Task: estimate the LAK result for La4RuCd (space group F-43m) (r2SCAN structure).
Answer: product ρλ of resistivity and mean free path (constant mean free path) 37.5 ×10⁻¹⁶ Ω m²

Q: What does ωB97M-V/SMD//B3LYP-D4 give for the aqueous silicon oxynitride etch step in which water breaks the Si-N bond of the model cluster Si(OSiH3)2(OH)-NHSiH3 with the help of H3PO4 (associative pathway, 3 additional explicit waters, etchant concentration 1 mol/L) (remark: this method missed its lab check; ωB97M-V's Si-N barriers are far below those from measured etch rates)?
A: The Gibbs energy barrier at 25 °C (largest rise from the reactants or any minimum reached first) is 58.1 kJ/mol, the log10 of the Eyring rate per bond in s⁻¹ (25 °C, 1 mol/L of etchant) is 2.6 and the log10 of the second-order Eyring rate constant per bond in L mol⁻¹ s⁻¹ (25 °C, dilute limit) is 2.6.

Q: What does DFT-PBEsol give for HfO2 (Pca2₁) (coherently strained (101) film, +1% biaxial, single ferroelectric domain, 1-axis long, 3-axis parallel to the fluorite-referenced polarization) (remark: not checked against measurements)?
A: The piezoelectric constant e33 is -1.30 C/m², the piezoelectric constant e31 is -1.75 C/m², the piezoelectric constant e32 is -1.36 C/m², the piezoelectric constant e15 is -0.26 C/m² and the piezoelectric constant e24 is 0.70 C/m².

Q: What does DD-RSH-CAM give for Al-site P (P_{Al}) in α-alumina (space group R-3c, No. 167) (remark: the host's gap may be too wide)?
A: The transition level above valence band (+2/0) is 6.04 eV, the transition level below conduction band (+2/0) is 3.94 eV, the transition level above valence band (0/-2) is 7.42 eV and the transition level below conduction band (0/-2) is 2.56 eV.